We ran r²SCAN on the (110) surface of Co4PtGa5 (P4/m) and found that its WF is 4.55 eV.
When the (01-18) surface of Ag2MgGeTe4 (R-3m) is calculated with r²SCAN+rVV10, the WF is 5.06 eV.